Simulation summary

When monoclinic ZrNbNO3 (#4) is calculated with MACE-MPA-0 (machine-learned potential), the incompressibility is 176 GPa.
We ran GGA-PBEsol on Sc3CAs (Cmcm) and found that its incompressibility is 109 GPa.
We ran MACE-MPA-0 (machine-learned potential) on orthorhombic Sc6Ru5Co (#71) and found that its incompressibility is 139 GPa.
When monoclinic Ni2Fe2CoPd2 (#6) is calculated with SevenNet-l3i5 (machine-learned potential), the incompressibility is 186 GPa.
We ran PET-OMat-S (machine-learned potential) on tetragonal Co8Ga (#139) and found that its incompressibility is 169 GPa.
We ran GGA-PBEsol on Ca5Mg4Y (P4/mmm) and found that its incompressibility is 26 GPa.
We ran MACE-MPA-0 (machine-learned potential) on orthorhombic Cu2SiSeTe2 (#36) and found that its incompressibility is 48 GPa.
We ran MACE-MPA-0 (machine-learned potential) on Ta2TiNb3Mo10 (Amm2) and found that its incompressibility is 267 GPa.
When orthorhombic Hf4Zr2AlAs2 (#38) is calculated with GGA-PBEsol, the incompressibility is 133 GPa.
When monoclinic Au7Ag3 (#12) is calculated with PET-MAD-S 1.6 (machine-learned potential), the incompressibility is 113 GPa.
When monoclinic Ta3WMo (#12) is calculated with EAM (force field), the incompressibility is 221 GPa.
When Li2BaSrBi2 (P-3m1) is calculated with PET-OMat-S (machine-learned potential), the incompressibility is 26 GPa.
When rhombohedral Mn3Fe5 (#166) is calculated with MEAM (force field) (remark: not the ground state), the incompressibility is 157 GPa.
We ran GGA-PBEsol on rhombohedral RuCo2Ni (#160) and found that its incompressibility is 253 GPa.
When tetragonal La2Cu2Ga (#127) is calculated with GGA-PBEsol, the incompressibility is 66 GPa.
We ran rVV10 on ZrSn2S2Se4 (Cm) and found that its incompressibility is 32 GPa.